Calculated properties

crystal  symmetry  system  theory  remark  result
Hf4Nb3C7  C2/m  -  r2SCAN  -  unit-cell edge length a 10.72 Å; lattice constant b 3.223 Å; lattice constant c 9.671 Å; density ρ 10.76 g/cm³; mean nearest-neighbour distance 2.267 Å; conventional-cell β 95.81 degrees
ZrRuCoGa  F-43m, cubic  Mn-for-Co substitution, 12.5% Mn  r2SCAN  doubtful  unit-cell edge length a 6.175 Å; mean dopant-site bond length (CN = 8) 2.731 Å; relative change in mean atomic volume 1.595 %
Mo3ReSe8  Imm2, orthorhombic  -  r2SCAN+D3(BJ)  -  unit-cell edge length a 3.282 Å; lattice constant b 26.03 Å; lattice constant c 5.730 Å
Ca2AgAl7  P4mm, tetragonal  Mg-for-Ag substitution, 1 in 4  r2SCAN  -  unit-cell edge length a 4.229 Å; lattice constant c 11.65 Å; mean dopant-site bond length (CN = 5) 2.745 Å; relative change in mean atomic volume 1.145 %